compound & symmetry & case & functional & remark & result \\
\hline
GdBi2O4Cl & P4/mmm & S replacing O (S(O)), 1 in 16 & PBEsol & - & a-axis length 3.918 Å; c-axis length 8.945 Å; average of the 4 shortest interatomic distances from the doping site 2.564 Å; per-atom volume change ΔV/V_0 3.451 % \\
InGaAlN3 (indium gallium aluminum nitride) & Cc & Zn replacing In (Zn(In)), 1 in 6 & r²SCAN+D4 & - & energy of substitution 1.74 eV \\
ordered In0.75Al0.25Sb & P3m1 & (11-20) surface, 4.5 Å film & PBEsol & - & calculated E_g 1.37 eV \\
Mo-Ni-Pd-Zn compound Mo2Ni11PdZn2 & I4/mmm & - & BEEF-vdW & - & volume 12.2 Å³ per atom \\
Zr3GeS2Se6 & P1 & - & rev-vdW-DF2 & - & DOS within ~0.4 eV of E_F 0.338 states/eV per atom; ΔE_mix vs. P-1 Zr2SSe3 and P-1 Ge2SSe3 49.33 meV/atom \\
Ni-Fe compound NiFe & - & (110) slab, about 9 Å thick ({100} on the underlying cubic axes), with Ru for the outermost Fe & r²SCAN & - & net magnetic moment μ 1.60 Bohr magnetons per atom \\
V-Ag-Ga compound VAgGa & P4/nmm & Ti replacing vanadium (Ti(V)), 1 in 8 & r²SCAN & - & a-axis length 3.139 Å; c-axis length 9.331 Å; average of the 9 shortest interatomic distances from the doping site 2.650 Å; per-atom volume change ΔV/V_0 1.145 % \\
TiPt3S3Te5 & Cm & - & HSE06+D3(BJ) & - & calculated E_g 0.00 eV \\
Zr8C4O & P-4m2 & B replacing C (B(C)) (site 3 of 3), 1 in 8 & TM & - & DOS within ~0.4 eV of E_F 0.536 states/eV per atom \\
Mg-Pd-Au compound Mg8PdAu2 & Immm & (001) surface, 6.2 Å film & LDA & - & WF 3.52 eV \\
Cs2K2HgSb2 (cesium potassium mercury antimonide) & R-3m & (11-20) surface, 6.1 Å film & LDA & doubtful: it includes the strain energy of another functional's geometry & γ_surf 0.25 J/m² \\
Ir-Rh-Zn-Al compound IrRhZnAl & F-43m & Ni replacing Rh (Ni(Rh)), 1 in 8 & optPBE-vdW & - & DOS within ~0.4 eV of E_F 0.300 states/eV per atom \\
Ag2AlGaS4 (silver aluminum gallium sulfide) & C2/m & - & r²SCAN & doubtful & directionally averaged hole effective mass (harmonic mean) 0.606 m0 \\
MgCdSi2P4 & I-4 & Ga replacing Cd (Ga(Cd)), 1 in 4 & WC & doubtful: it includes the strain energy of another functional's geometry & energy of substitution 0.47 eV \\
ScPSe & P4/nmm & - & HISS & - & calculated ε(lowest unoccupied) − ε(highest occupied) 0.000 eV \\
Y3In4 & R-3 & neutral B interstitial, 28-atom cell, Y-rich & r²SCAN & - & formation enthalpy 1.21 eV \\